Simulation summary

compound & space group & system & functional & N(E) within ~0.4 eV of EF [states/eV per atom] \\
\hline
ordered TiTaTe0.25Se0.75 & I4mm & in the Hf4Ta4TeSe3 lattice & HSE06+D3(BJ) & 0.479 \\
Hf5Ga4 intermetallic & P63/mcm & in the Hf5Al4 lattice & optB88-vdW & 0.864 \\